| Compound | Symmetry | Functional | Result |
|---|---|---|---|
| Fr2Au2Tl | C2/c | DFT (r2SCAN) | V/N 38 Å³ per atom |
| BaCaMg2Sn2 | P-3m1 | DFT (r2SCAN) | Mg–Sn nearest-neighbor distance 2.91 angstrom; Ca–Mg nearest-neighbor distance 3.23 angstrom; Ba–Sn nearest-neighbor distance 3.72 angstrom |
| Mo2O4(P2O7) | Pnma | r²SCAN shifted to the HSE06 gap | n_a(589 nm) 1.88; n_b(589 nm) 1.85; RI at 589 nm (along c) 2.01 |
| Ba3CdRe2O9 | P-3m1 | DFT (r2SCAN) | net spin moment 0.0 μB/atom |
| Ca2In4Sn3 | C2/m | DFT (r2SCAN) | d_NN(In–In) 3.12 angstrom; In–Sn nearest-neighbor distance 3.16 angstrom; Ca–Sn nearest-neighbor distance 3.24 angstrom |
| Cu2CdSiTe2S2 | Fmm2 | DFT (r2SCAN) | mean atoms-in-molecules (AIM) charge on Cu 0.39 e; mean atoms-in-molecules (AIM) charge on Cd 0.76 e; mean atoms-in-molecules (AIM) charge on Si 1.75 e; mean atoms-in-molecules (AIM) charge on Te -0.50 e; mean atoms-in-molecules (AIM) charge on S -1.14 e |
| BaIn2Ga4 | Immm | DFT (r2SCAN) | C11 85.6 GPa; C12 27.1 GPa; C13 27.1 GPa; C22 74.5 GPa; C23 24.2 GPa; C33 123 GPa |
| YPd2Sb2 | P4/nmm | DFT (r2SCAN) | computed band gap in the presence of spin-orbit coupling 0.00 eV |
| Ba4Bi3F17 | P1 | DFT (r2SCAN) | C24 6.4 GPa; C25 3.4 GPa; C26 -4.7 GPa; C34 -7.3 GPa; C35 0.8 GPa; C36 0.5 GPa |
| MgNpS3 | P21/m | DFT (r2SCAN) | magnesium electric field gradient (V_zz) -0.63 ×10²¹ V/m²; η_Q(Mg) 0.18; Mg quadrupolar coupling magnitude 3.05 MHz; position of the highest-frequency peak in the magnesium NQR spectrum 0.908 MHz |
| CaBi2NiO6 | P21/c | r²SCAN+U | valence-band hole effective mass at an angle of 11° to the reciprocal axis c* 1.8 mₑ; hole effective mass along [010] 3.8 mₑ; effective mass of holes at 11° to the a-axis 6.5 mₑ |
| Ag4Mo5O17 | P-1 | DFT (r2SCAN) | energy separation between the two highest valence bands 0.00 eV |